When interstitial F in MgZn3Se4 (P-43m) (an ordered alloy) is calculated with DFT (r2SCAN), the shortest F–Mg bond length, q = +1 is 1.93 Å.